pristine W(110), reaction Hf(NMe2)4 → Hf(NMe2)3* + NMe2* (Hf(NMe2)4 = tetrakis(dimethylamido)hafnium) at a full inhibitor layer of 1-hexene (bound by BuCHCH2 → C6H11* + ½ H2; 3.4 per nm²), less one molecule per cell,, 1.48 nm² supercell, gas pressure 10 Pa by transition-state theory on optB88-vdW//r2SCAN+rVV10 (remark: not checked against measurements; the product can fall back, so it assumes a further step that takes 1 s; with estimated vibrations) → lg(r_net / s⁻¹) per site, competing pathways excluded, T = 150 °C -25.9, lg(r_net / s⁻¹) per site, competing pathways excluded, T = 250 °C -24.7, lg(r_net / s⁻¹) per site, competing pathways excluded, T = 350 °C -23.9
amorphous HfO2 substrate with 6.7 OH sites per square nanometer bearing the surface-bound WCl4 and Cl fragments of a dissociated WCl5 molecule, reaction WCl4* + H2 → WHCl3* + HCl, 1.19 nm² supercell, gas pressure 10 Pa by transition-state theory on optB88-vdW//r2SCAN+rVV10 (remark: not checked against measurements; one patch of a glass that a learned potential made) → lg(r_net / s⁻¹) per site, competing pathways excluded, T = 150 °C -12.1, lg(r_net / s⁻¹) per site, competing pathways excluded, T = 250 °C -9.2, lg(r_net / s⁻¹) per site, competing pathways excluded, T = 350 °C -7.3, lg(r_net / s⁻¹) per site, competing pathways excluded, T = 450 °C -5.9
TiN(100) (clean surface), reaction [C5H8N]* + Ru(tmm)(CO)3 → [C5H8N]Ru(tmm)(CO)2* + CO (Ru(tmm)(CO)3 = tricarbonyl(trimethylenemethane)ruthenium) at a full inhibitor layer of pentanenitrile (bound by BuCN → C5H8N* + ½ H2; 2.8 per nm²), 1.78 nm² supercell, gas pressure 10 Pa by transition-state theory on rev-vdW-DF2//r2SCAN+rVV10 (remark: not checked against measurements; its electronic state is in doubt; with estimated vibrations) → lg(r_net / s⁻¹) per site, competing pathways excluded, T = 150 °C -16.3, lg(r_net / s⁻¹) per site, competing pathways excluded, T = 250 °C -13.7, lg(r_net / s⁻¹) per site, competing pathways excluded, T = 350 °C -11.8
amorphous SiO2 dried to 1.4 free OH per nm², with strained Si atoms exposed, reaction Ru(tmm)(CO)3 → Ru(tmm)(CO)2* + CO (Ru(tmm)(CO)3 = tricarbonyl(trimethylenemethane)ruthenium) at a full inhibitor layer of (dimethylamino)trimethylsilane (bound by SiMe3(NMe2) → SiC3H9* + C2H6N*; 0.7 per nm²), 1.45 nm² supercell, gas pressure 10 Pa by transition-state theory on rev-vdW-DF2//r2SCAN+rVV10 (remark: not checked against measurements; one patch of a glass that a learned potential made; the slab has a lower form; with estimated vibrations) → lg(r_net / s⁻¹) per site, competing pathways excluded, T = 150 °C -13.1, lg(r_net / s⁻¹) per site, competing pathways excluded, T = 250 °C -10.8, lg(r_net / s⁻¹) per site, competing pathways excluded, T = 350 °C -9.2